Computed values

DFT-r2SCAN run on m-hafnium(IV) oxide, point defect Ir(i), net magnetization 1 μB (q = +2), 0 μB (q = +1) (remark: the host also self-traps holes; such energies were too low in their lab check) finished: Eem^vert (h⁺ capture, initial q = +1) = 0.75 eV, E_opt (vertical), hole photoionization to the valence band from charge +2 = 2.56 eV